Computed values

Ag3RuCl2F6 (space group C2/m) by r2SCAN => mean Bader basin volume V_Bader of Ag 20.3 Å3, mean Bader basin volume V_Bader of Ru 9.6 Å3, mean Bader basin volume V_Bader of Cl 26.7 Å3, mean Bader basin volume V_Bader of F 13.7 Å3